Computed values

Task: estimate the LAK on r2SCAN geometries result for a Ga atom (neighbours O at 1.82, 1.85 and 1.87 Å; nearest metal Zn at 2.88 Å; 1.65 Å from the defect) with the most spin in its sphere at an O vacancy (charge +1; the missing O was bonded to 1 In and 2 Ga; nearest metals Ga at 1.7 Å, In at 2.2 Å, Ga at 2.5 Å, Zn at 3.0 Å and Ga at 3.5 Å) in low-density amorphous InGaZnO4 (5.53 g/cm³) (remark: not checked against measurements; a learned potential made the glass; it may ionize in a larger cell; the isotropic part lacks core polarization; this form is never the stable one in HSE06).
Answer: isotropic ⁶⁹Ga hyperfine coupling 1864 MHz, principal ⁶⁹Ga hyperfine value (smallest in size) 1796 MHz, principal ⁶⁹Ga hyperfine value (middle in size) 1797 MHz and principal ⁶⁹Ga hyperfine value (largest in size) 2000 MHz

Task: estimate the transition-state theory on optB88-vdW//r2SCAN+rVV10 result for the reaction O-H* + Hf(NMe2)4 → O-Hf(NMe2)3* + HNMe2 (Hf(NMe2)4 = tetrakis(dimethylamido)hafnium) at a full inhibitor layer of trimethoxy(propyl)silane (bound by Si(nPr)(OMe)3 + H* → SiC5H13O2* + CH4O; 2.5 per nm²) on amorphous HfO2 with 6.7 OH/nm² (1.19 nm² cell, gas at 10 Pa) (remark: not checked against measurements; an unconfirmed saddle; one patch of a glass that a learned potential made; with estimated vibrations).
Answer: Arrhenius activation energy of the reaction from the adsorbed state (250 °C) 2.58 eV, log10 of the rate constant of the reaction from the adsorbed state in s⁻¹ (250 °C) -15.0, log10 of the reverse rate constant in s⁻¹ (250 °C) 4.5 and log10 of the reaction probability per collision (250 °C) -26.4

Q: What does r2SCAN ΔSCF on r2SCAN+rVV10 geometries give for a Si atom (bonded to 2 H and 2 N) of intact adsorbed SiH2(NMe2)2 on amorphous Al2O3 with 7.2 OH per nm² (coverage 0.90 per nm²) (remark: its lab check passed, but had no case like this; one small patch, and a learned potential made the glass; the surface is metastable, as it has a lower form)?
A: The core-level Si 2p3/2 binding energy (from the vacuum level of the adsorbate-free surface, calibrated to one measured line) is 106.77 eV.

Q: What does DFT-PBEsol give for HfO2 (polar orthorhombic Pca2₁) doped with Mn on 6.25% of the cation sublattice and charge-balanced by vacancies on 3.12% of O sites (stress-free, one quasi-random Hf30Mn2O62 cell, lowest unconstrained path found for polarization reversal in 32 formula units) (remark: not checked against measurements)?
A: The switching barrier is 33.8 meV per formula unit.

Q: What does ωB97M-V//ωB97X-D3(BJ) give for gaseous InHF (name: fluorohydridoindium)?
A: The change in the cation's energy on relaxing from the neutral's geometry is -1.15 eV and the change in the anion's energy on relaxing from the neutral's geometry is -0.35 eV.

Task: estimate the r2SCAN+rVV10 result for the etch step (*O)3Si(CH3) + HCl(g) → (*O)2SiCl(CH3) + *OH (HCl breaking the Si-O back bond) on amorphous SiO2 with 4.1 Si-CH3 per nm² (at the Si that starts bonded to O at 1.61, O at 1.64, O at 1.66 and C at 1.84 Å, whose 1.66 Å bond breaks, 1.45 nm² cell) (remark: one patch of a glass that a learned potential made; one site of one small amorphous model).
Answer: zero-point correction to the activation barrier (from the adsorbed state) 0.05 eV, zero-point correction to the transition-state energy (relative to the separated reactants) 0.09 eV and zero-point correction to the adsorption energy before reaction 0.04 eV

Q: What does HSE06 on r2SCAN+rVV10 geometries give for ZnO (wurtzite), Mg content 4.17% of cation sites (stress-free, one quasi-random Zn46Mg2O48 cell, uniform polarization reversal through the layered hexagonal structure) (remark: not checked against measurements)?
A: The switching barrier is 123.7 meV per formula unit.

Task: estimate the r2SCAN+rVV10 with HSE06 band edges result for Sn at the P position in indium(III) phosphide (with the pure elements as reservoirs) (remark: not checked against measurements).
Answer: formation energy with Fermi level in mid gap 2.07 eV and most stable charge with Fermi level in mid gap -1 e

Task: estimate the RPBE//r2SCAN+rVV10 result for the reaction C-H* + Hf(NMe2)4 → C-Hf(NMe2)3* + HNMe2 (ligand exchange on a hydrogen-ended surface) on diamond(111), with one H on each top C atom (0.88 nm² cell) (remark: not checked against measurements).
Answer: reaction energy (from the separated reactants to the separated products) 2.78 eV and reaction energy (from the separated reactants to the separated products, at the best site found) 2.70 eV

Task: estimate the PBEsol + Boltzmann transport with a constant mean free path result for Nb3B3C (Cmcm, No. 63) (r2SCAN structure, axes c < a < b) (remark: not checked against measurements).
Answer: transverse orbital magnetoresistance Δρ/ρ (averaged over three axes, with field times mean free path at 100 T nm) 4.0 %, transverse orbital magnetoresistance Δρ/ρ (averaged over three axes, with field times mean free path at 1000 T nm) 90 %, longitudinal orbital magnetoresistance Δρ/ρ (averaged over three axes, with field times mean free path at 100 T nm) 2.1 % and longitudinal orbital magnetoresistance Δρ/ρ (averaged over three axes, with field times mean free path at 1000 T nm) 24 %

Q: What does ωB97M-V//ωB97X-D3(BJ) give for the gas-phase dissociative ionization e⁻ + SnBr3I → SnBr3⁺ + I + 2 e⁻ (remark: not checked against measurements)?
A: The thermochemical threshold energy at 0 K is 10.53 eV.

Task: estimate the ωB97M-V//ωB97X-D3(BJ) result for the gas-phase silylation Rh(cod)Cp + SiH4 → Rh(SiH3)(cod) + CpH (cod: 1,5-cyclooctadiene).
Answer: Eckart tunneling factor at the highest transition state (100 °C) 1, Eckart tunneling factor at the highest transition state (200 °C) 1, Eckart tunneling factor at the highest transition state (300 °C) 1 and Eckart tunneling factor at the highest transition state (400 °C) 1

Q: What does PBE0-D3(BJ)//ωB97X-D3(BJ) give for the gas-phase dissociation BF3(py) → BF3 + pyridine (py: pyridine) (remark: not checked against measurements)?
A: The bond dissociation energy at 0 K is 1.02 eV.

Q: What does PBE0-D3(BJ)//ωB97X-D3(BJ) give for the gas-phase dissociative ionization e⁻ + P(OEt)2 → P(OEt) + OEt⁺ (rearranged) + 2 e⁻ (remark: not checked against measurements)?
A: The thermochemical threshold energy at 0 K is 9.81 eV.

Q: What does ωB97M-V//PBE0-D3(BJ) give for the gas-phase reaction Zr(iBu)Cl3 → ZrHCl3 + Me2C=CH2 (remark: not checked against measurements; the saddle lies below the separated products)?
A: The activation enthalpy at 298 K (one step) is 96.4 kJ/mol, the Gibbs energy of activation at 298 K and 1 bar (one step) is 99 kJ/mol, the Gibbs energy of activation at 500 K and 1 bar (one step) is 99 kJ/mol and the Gibbs energy of activation at 700 K and 1 bar (one step) is 100 kJ/mol.

Task: estimate the r2SCAN+rVV10 result for perovskite SrTiO3 with 1 Zn for Sr in 4 formula units (stress-free, space group Pm) (remark: not checked against measurements).
Answer: share of O in the valence band edge 0.95 and share of Ti in the conduction band edge 0.97

Q: What does RPBE//rev-vdW-DF2 give for cleavage of hydrogen from surface-bound CH3CH2CH2, with CH3CHCH2 and H both staying adsorbed, on Mo3Si(110) terminated by silicon (remark: not checked against measurements)?
A: The reaction energy (each species adsorbed separately) is 0.96 eV.

Task: estimate the harmonic transition-state theory on r2SCAN+rVV10//rev-vdW-DF2 result for the reaction CHNH2* → CHNH* + H* on Si-terminated hexagonal MoSi2(10-11) (remark: the same calculation in rev-vdW-DF2 missed its lab check on barriers).
Answer: log10 of the forward rate constant in s⁻¹ (200 °C) 4.4, log10 of the forward rate constant in s⁻¹ (300 °C) 5.9, log10 of the forward rate constant in s⁻¹ (400 °C) 7.0 and log10 of the backward rate constant in s⁻¹ (300 °C, per site at unit coverages) -0.9

Task: estimate the r2SCAN+rVV10 result for ZnMe2 adsorbed on bare wurtzite ZnO(10-10) (coverage 0.75 per nm², intact) (remark: at best metastable, as a reacted form is lower in r2SCAN+rVV10).
Answer: shortest bond from adsorbate C to surface Zn 2.23 Å, shortest bond from adsorbate Zn to surface O 2.00 Å, largest change in Zn-C bond length on adsorption 0.145 Å and largest change in C-H bond length on adsorption 0.016 Å

Task: estimate the HSE06-D3(BJ)//r2SCAN+rVV10 with a CCSD(T) cluster correction result for the etch step (*N)2(*NH)Si(OH) + HF(g) + H2O(g) → (*N)2SiF(OH)···*NH2 + H2O(g) (HF adding across the Si-N back bond (to *NH), with H2O as the proton's relay) on β-Si3N4(0001) with 6.0 NH2 and 6.0 NH per nm² (1.50 nm² cell) (remark: r2SCAN+rVV10 missed its lab check on barriers; a better way to the gas may need less).
Answer: overall barrier (largest rise from any state to a later one, desorption included) 1.89 eV

Q: What does DD-PBE0 on HSE06 geometries give for Si at the Al position in aluminum nitride (charge 0, spin 1/2, about Cs symmetry, nucleus: N with 1 Si at 1.80 Å and 3 Al at 1.90 to 1.94 Å, 1.8 Å from the atom with the most spin, mean of 2 alike) (remark: this charge is never the stable one)?
A: The isotropic ¹⁴N hyperfine coupling a is 47.8 MHz, the axial ¹⁴N hyperfine coupling b (A∥ = a + 2b) is 2.31 MHz, the quadrupole coupling eQVzz/h of ¹⁴N is 0.92 MHz and the net spin on the atom (in its Voronoi cell) is 0.073 electrons.

Task: estimate the DFT-r2SCAN result for SiC (F-43m) (in tension along [111], other stresses relaxed).
Answer: volume change (at 1% tensile strain) 0.8 %, volume change (at 2.5% tensile strain) 2.1 %, volume change (at 5% tensile strain) 4.4 %, volume change (at 7.5% tensile strain) 6.7 %, volume change (at 10% tensile strain) 9.0 % and volume change (at 12.5% tensile strain) 11.5 %

Q: What does r2SCAN+rVV10 give for MoF6 adsorbed on a full inhibitor layer of 3-hexyne (bound by hexyne → C6H9* + ½ H2; 2.8 per nm²) on bare TiN(100) (1.78 nm² cell) (remark: not checked against measurements; its electronic state is in doubt)?
A: The molecular adsorption energy (negative if bound) is -4.06 eV.

Task: estimate the r2SCAN+rVV10 with HSE06 band edges result for O at the S position in 1T-hafnium disulphide (with the pure elements as reservoirs) (remark: not checked against measurements).
Answer: formation energy with Fermi level in mid gap -2.41 eV and most stable charge with Fermi level in mid gap 0.00 e